Task: estimate the DFT (r2SCAN) result for CdHg2Zn2Te5 (I-4m2).
Answer: hole eff. mass (directional harmonic avg.) 0.122 m₀